DFT results

Within hybrid DFT (HSE06), Zn_Pb in scrutinyite (PbO2) (1/8 substitution) (remark: doubtful: it includes the strain energy of another functional's geometry) is found to have a substitution energy of 3.08 eV. Within DD-PBE0, Se_Cl (site 2 of 3) in Cl3 Tc1 [R-3m] (1/18 substitution) (remark: doubtful: the cells may be in different spin or electronic states, so their differences needn't come from the stated change) is found to have a theoretical largest Eg near the Fermi energy of 1.501 eV and a theoretical HOMO-LUMO energy gap ΔEHL of 1.501 eV. Within DFT (r2SCAN), Cd_V in Pd3 V1 [Pm-3m] (1/8 substitution) is found to have a density of electronic states g(E) within roughly 0.4 eV on either side of the Fermi level of 0.861 states/eV per atom, a degree of spin polarisation around EF of 49.24 % and a maximum spin magnetic moment on a single atom of 1.739 μ_B. Within DFT (r2SCAN), Ca1 Pt4 Sn2 Y1 [P-6m2] is found to have a heat of formation of -0.96 eV per atom. A neutral N interstitial in IrCu2Al3 [P4/mmm] (24-atom cell) was studied in r2SCAN+SOC, where its density of electronic states g(E) within roughly 0.4 eV on either side of the Fermi level equals 0.260 states/eV per atom. V_Cd^× (site 4 of 8) in ordered CdS0.5Se0.5 [R3m] (supercell size: 48 atoms, reference: pure elements) was studied in DFT (r2SCAN), where its energy of formation equals 3.94 eV. Within DFT-PBEsol, the (100) surface of perovskite NaFeF3 (8.5 Å slab) is found to have a magnetization M of 0.80 μB/atom. Within optB88-vdW, Se_i^× in ordered Hf0.2Zr0.8Se2 [C2/m] (supercell size: 30 atoms, reference: pure elements) (remark: doubtful: it includes the strain energy of another functional's geometry) is found to have an energy of formation of 1.59 eV. Within DFT (r2SCAN), Au2 Ca2 La1 [P4/mbm] is found to have a V/N of 27.9 Å3/atom. Within hybrid DFT (HSE06), the (111) surface of B1 Fe2 Rh6 [Fm-3m] (4.5 Å slab) (remark: doubtful: it includes the strain energy of another functional's geometry) is found to have a γ_surf of 2.10 J m⁻². Within DFT (r2SCAN), a slab model of the (001) surface of Cu1 Ni1 (film thickness ca. 8 Å, Miller–Bravais indices {10-11} in the hexagonal parent, Pt substitution at the outermost Cu positions) is found to have a density of electronic states g(E) within roughly 0.2 eV on either side of the Fermi level of 0.956 states/eV per atom, a degree of spin polarisation around EF of -56.90 % and a maximum spin magnetic moment on a single atom of 0.766 μ_B. Within HSE03, Al_Nb (site 1 of 2) in Nb1 Se2 [P6_3/mmc] (1/12 substitution) is found to have a density of electronic states g(E) within roughly 0.4 eV on either side of the Fermi level of 0.522 states/eV per atom. A neutral Y vacancy (next to 3 Se and 3 Te) in Y8PTe4Se3 [R-3m] (32-atom cell, from the pure elements) was studied in r2SCAN+SOC (remark: doubtful: it includes the strain energy of another functional's geometry), where its energy of formation equals 0.82 eV. The (110) surface of NbNi2Al [P4/mmm] (9.8 Å film) was studied in DFT-PBEsol, where its E_vac − EF equals 4.42 eV. Within HISS+SOC, the (010) surface of Cd1 Pb5 S6 [C2/m] (12.3 Å slab) is found to have a valence band maximum below the vacuum level of 5.25 eV. Within hybrid DFT (HSE06), a neutral S vacancy (site 1 of 3) in BeLa3CrS7 [P63] (24-atom cell, from the pure elements) (remark: not the ground state; doubtful: it includes the strain energy of another functional's geometry) is found to have an energy of formation of 3.06 eV. A 2D sheet of brucite-type H2CoO2 (3-layer) was studied in DFT (LDA), where its magnetization M equals 0.60 μB/atom. Within hybrid DFT (HSE06), Cu1 Hf1 Pd2 [Pmmn] (remark: doubtful: it includes the strain energy of another functional's geometry) is found to have a heat of formation of -0.74 eV per atom. The (100) surface of Cl1 N1 U1 [P4/nmm] (7.6 Å slab) was studied in MACE-MPA-0 (machine-learned potential), where its γ_surf equals 0.68 J m⁻². In1 Ni1 O3 [Pnma] was studied in MACE-MPA-0 (machine-learned potential), where its lowest ω_opt(Γ) (< 0 if imaginary) equals -139.9 cm-1. V_Pt^× (next to 4 Cr and 8 Pt) in Cr1 Pt6 Y1 [P4/mmm] (periodic cell with 32 atoms) was studied in PBEsol+DMFT, where its largest screened d-shell local moment in the paramagnetic phase equals 3.801 μ_B and its largest unscreened (instantaneous) d-shell local moment equals 3.987 μ_B. Within DFT-PBEsol, the (110) surface of Si [Ia-3] (hydrogen-terminated film, 4.7 Å thick) is found to have an electron affinity of 3.04 eV. F_i^× in Ag1 Bi2 O6 Ru1 [R3] (supercell size: 30 atoms, reference: pure elements) was studied in N12 (remark: doubtful: it includes the strain energy of another functional's geometry), where its energy of formation equals -1.57 eV. Mn substituting for Ni in NbNi2Zn3 [P4/mmm] (1 in 8) was studied in MACE-MPA-0 (machine-learned potential), where its substitution energy equals 0.70 eV. Within HISS, Cs2 Pd1 Te2 [Immm] is found to have a CBM effective mass of 0.60 m_0. Hf1 Pd1 Zn4 [P6/mmm] was studied in r2SCAN+SOC, where its density of electronic states g(E) within roughly 0.4 eV on either side of the Fermi level equals 0.314 states/eV per atom. A (10-10) film of Au5Ag (about 9 Å thick ({11-20} on the underlying hexagonal axes), with Mg for the outermost Au) was studied in optPBE-vdW (remark: doubtful), where its density of electronic states g(E) within roughly 0.2 eV on either side of the Fermi level equals 0.380 states/eV per atom. Within BEEF-vdW, the (100) surface of In4AlAs5 [I-4] (19.0 Å film) (remark: doubtful: it includes the strain energy of another functional's geometry) is found to have a γ_surf of 0.69 J m⁻². Within WC, In_Cu in Cu1 Pt7 [Fm-3m] (1/4 substitution) is found to have a density of electronic states g(E) within roughly 0.4 eV on either side of the Fermi level of 1.100 states/eV per atom. Sr3CaRh8 [Cm] was studied in DFT-PBEsol (remark: doubtful: the average over energy may be far from the value at the Fermi level itself, and can even change the other way), where its density of electronic states g(E) within roughly 0.4 eV on either side of the Fermi level equals 1.169 states/eV per atom. Ta substituting for W (site 1 of 2) in W3O8 [P2/c] (8.33% Ta) was studied in DFT (r2SCAN), where its lattice parameter a equals 5.006 angstrom, its cell length b equals 5.771 angstrom, its c-axis lattice parameter equals 10.46 angstrom, its average distance from the impurity site to the 6 nearest atoms equals 1.995 angstrom and its relative change in volume per atom equals 0.110 %. Within DFT-PBEsol, Al9 Ir3 Mo7 Pt3 W2 [P1] is found to have a heat of formation of -0.22 eV per atom.